Calculated properties

## formation of SiCl3 and HBr from SiHCl3 and a free Br atom via gas-phase abstraction
ωB97M-V on a saddle from the learned potential OrbMol-v2 results
remark: not checked against measurements; DFT didn't confirm this saddle
TS electronic energy relative to isolated reactants (doublet surface): 20.1 kJ mol⁻¹

## Cu (Fm-3m), ordered alloy with Ge on 1 of 16 Cu sites, neutral Cu15Ge cell of symmetry Im-3m, in tension along [110], other stresses relaxed
RPBE results
true tensile stress at 8.8% strain: 3.92 GPa
true tensile stress at 10% strain: 3.52 GPa